- palmierite-type K₂PbMo₂O₈: MACE-MPA-0 (machine-learned potential) mean atomic volume 18 A^3/atom
- tetragonal Cs₂RbNbOF₅ in I4mm, no. 107: LDA mean atomic volume 19 A^3/atom
- γ-titanium aluminide in P4/mmm, no. 123, ε_[110] = +2.25%, uniaxial: PBEsol lowest zone-center optical phonon frequency (negative if imaginary) 261.4 cm⁻¹
- orthorhombic SrPdIrAl₅ in Imm2, no. 44: r2SCAN+rVV10 mean atomic volume 19 A^3/atom